crystal  symmetry  case  method  remark  result
Sr$_{2}$ZrRuO$_{6}$  I4/m, No. 87  -1.5% biaxial strain in the (001) plane  r2SCAN meta-GGA  -  spin polarisation near the Fermi level -100 %; largest spin moment on one atom 1.457 μB; energy relative to the unstrained cell 6.286 meV/atom; mean in-plane stress, positive in tension -4.937 GPa
Ti2Si3C5  P3m1  -  r2SCAN meta-GGA  -  volume 11 Å³/atom
ordered YSc$_{0.5}$In$_{0.5}$N$_{2}$  C2/m, No. 12  +1% biaxial strain in the (100) plane  DFT (PBE)  without LO-TO splitting  highest zone-center phonon frequency 543 cm-1
Sr2PbTiO6  P4mm  +1% uniaxial strain along [100]  DFT (PBE)  -  hole mass (harmonic mean over directions) 1.476 m_e
Mg2SSe  R-3m  +2.4% biaxial strain in the (11-20) plane  DFT-LDA  -  lowest optical phonon at the zone centre (negative if imaginary) 120.1 cm⁻¹
Si2GeO6  C222  at 5 GPa  rigid-ion Morse (force field)  -  volume 14 Å³/atom
Ni$_{3}$Ge$_{5}$As$_{6}$  I$\bar{4}$3m, No. 217  -  DFT (PBE)  -  largest spin moment on one atom 0.000 μB
ordered Hg$_{0.25}$Zn$_{0.75}$Se  P3m1, No. 156  -  Stillinger-Weber (force field)  -  bulk modulus 62 GPa